First-principles data

Formula  Symmetry  Functional  Remark  Hole mass (harmonic mean over directions) [m_e]
YKCs2Br6  Fm-3m  DFT (PBEsol)  doubtful  1.655